Simulation summary

* Y2TcO4 (Cmce), double counting: following, kelvin: 1200: PBEsol+DMFT at 1200 K relative DMFT spectral weight of the magnetic ions at the poorer gap edge (taken as 0 for no gap or a gap set by a wide band) 0.0 %
* nickel oxide NiO (No. 225): PBEsol+DMFT at 600 K relative DMFT spectral weight of the magnetic ions at the poorer gap edge (taken as 0 for no gap or a gap set by a wide band) 0.0 %